DFT results

rMS-RPBEl predicts that FeRh4Si2 (space group R-3m) has a density of states within about 0.2 eV of the Fermi energy of 0.250 states/eV per atom, a spin polarisation in the vicinity of the Fermi level of 34.95 % and a largest single-site spin moment (m_max) of 3.157 Bohr magnetons.
DFT-LDA gives a (1 1 0) slab of CaBi (space group P4/mmm) (slab thickness = 13.1 Å) a workfunction of 3.83 eV.